formula, space group, system, theory, result
SnCa2GeS4, "Cm, #8", -, r2SCAN meta-GGA, crystal density 3.52 g/cm³; cohesion energy 4.27 eV per atom
Nb4C2N, "I4/mmm, #139", -, r2SCAN meta-GGA, magnetization M 0.0 Bohr magnetons per atom
MnFe2Si, "P4_2/mmc, #131", (211) facet, r2SCAN meta-GGA, E_vac − E_F 4.1 eV
Ga4Ni16Ta6Ge3, "I4/mmm, #139", "(100) facet, spin polarization neglected", r2SCAN meta-GGA, surface energy 2.1 J/m^2